Y4Rh3Au (P4/mmm), neutral Y-on-Rh antisite (site 2 of 2), 32-atom cell; PBEsol; density of states within about 0.4 eV of the Fermi energy: 0.642 states/eV per atom
Pt2Au2Cu3 (P-1); PBEsol; density of states within about 0.4 eV of the Fermi energy: 0.444 states/eV per atom
Sc6IrTe2 (P31m), Se substituting for Te, 1 in 12; PBEsol; density of states within about 0.4 eV of the Fermi energy: 1.003 states/eV per atom
D019 Ni3In, Co substituting for Ni, 1 in 18; PBEsol; density of states within about 0.4 eV of the Fermi energy: 1.149 states/eV per atom; spin polarisation of the electronic states near the Fermi level: -26.00 %; total spin magnetic moment of the cell: 4.24 μ_B; max. atomic spin moment ms: 1.400 μ_B
FeCo2Ni2 (I4mm), Au substituting for Ni (next to 4 Fe and 8 Ni), 25% Au; rev-vdW-DF2; density of states within about 0.4 eV of the Fermi energy: 1.053 states/eV per atom; spin polarisation of the electronic states near the Fermi level: -54.50 %; total spin magnetic moment of the cell: 13.28 μ_B; max. atomic spin moment ms: 2.625 μ_B
RhPt4 (R-3m), Pd substituting for Pt (next to 12 Pt), 1 in 28; r2SCAN; density of states within about 0.4 eV of the Fermi energy: 1.497 states/eV per atom
AlB2 (aluminum diboride) (P6/mmm); MS-B86bl; density of states within about 0.4 eV of the Fermi energy: 0.136 states/eV per atom
Hf2TiTaN (P4/mmm); WC; density of states within about 0.4 eV of the Fermi energy: 0.743 states/eV per atom
FeRh4AuGa2 (P4/mmm); r2SCAN (remark: doubtful: it relaxed to a cell whose proportions differ from the given one's by over 8%); density of states within about 0.4 eV of the Fermi energy: 0.499 states/eV per atom; spin polarisation of the electronic states near the Fermi level: -29.46 %; max. atomic spin moment ms: 3.456 μ_B
Mg2AuAg (Fm-3m), Pd substituting for Au, 1 in 16; PBEsol (remark: doubtful); density of states within about 0.4 eV of the Fermi energy: 0.265 states/eV per atom
Ta2NbWCo8 (P3m1), neutral vacancy on the Co sublattice (site 1 of 4), 36-atom cell; PBEsol; density of states within about 0.4 eV of the Fermi energy: 1.446 states/eV per atom; spin polarisation of the electronic states near the Fermi level: -6.13 %; total spin magnetic moment of the cell: 4.929 μ_B; max. atomic spin moment ms: 0.618 μ_B
Mg2HfPt3 (P-3m1), neutral Pt-on-Hf antisite, 36-atom cell; vdW-DF-C09; density of states within about 0.4 eV of the Fermi energy: 0.445 states/eV per atom